DFT results

We ran HSE06 on Cl on O's site next to Ge on Al's site in α-Al2O3 (space group R-3c) (charge +1, spin 1/2, about C1 symmetry, nucleus: O with 3 Al at 1.86 to 1.97 Å and 1 Ge at 2.21 Å, 2.21 Å from the atom with the most spin) (remark: this charge is never the stable one) and found that its principal component of A(¹⁷O) with the smallest absolute value is -24.9 MHz, its ¹⁷O HFC principal value Aii (second largest in magnitude) is -25.1 MHz, its oxygen-17 hyperfine interaction tensor eigenvalue farthest from zero is -50.3 MHz and its core contribution to the ¹⁷O Fermi contact term is 6.42 MHz.

We ran HSE06 on Sc(Hf)–W(Hf) in hafnium zirconate (space group No. 7) (polar orthorhombic phase, Hf and Zr in alternate (001) planes, charge 0, spin 1/2, about C1 symmetry, nucleus: O with 1 W at 1.96 Å, 2 Zr at 2.13 to 2.23 Å and 1 Sc at 2.49 Å, 1.96 Å from the atom with the most spin) and found that its principal component of A(¹⁷O) with the smallest absolute value is 5.29 MHz, its ¹⁷O HFC principal value Aii (second largest in magnitude) is -6.28 MHz, its oxygen-17 hyperfine interaction tensor eigenvalue farthest from zero is 8.04 MHz and its core contribution to the ¹⁷O Fermi contact term is 0.44 MHz.

When Mg(Hf)–Li(i) in baddeleyite-type hafnium dioxide (charge 0, spin 1/2, about C1 symmetry, nucleus: O with 1 Li at 2.18 Å, 2 Hf at 2.18 to 2.25 Å and 1 Mg at 2.26 Å, with the most spin) is calculated with HSE06 (remark: this charge is never the stable one), the principal component of A(¹⁷O) with the smallest absolute value is 80.0 MHz, the ¹⁷O HFC principal value Aii (second largest in magnitude) is 80.3 MHz, the oxygen-17 hyperfine interaction tensor eigenvalue farthest from zero is -290 MHz and the core contribution to the ¹⁷O Fermi contact term is 105 MHz.

When Nb(Zr)–Y(Zr) in baddeleyite (zirconium oxide) (charge +1, spin 1/2, about C1 symmetry, nucleus: O with 1 Nb at 1.89 Å, 1 Zr at 2.23 Å and 1 Y at 2.24 Å, 2.86 Å from the atom with the most spin) is calculated with HSE06, the principal component of A(¹⁷O) with the smallest absolute value is -0.42 MHz, the ¹⁷O HFC principal value Aii (second largest in magnitude) is -0.73 MHz, the oxygen-17 hyperfine interaction tensor eigenvalue farthest from zero is -13.2 MHz and the core contribution to the ¹⁷O Fermi contact term is 3.46 MHz.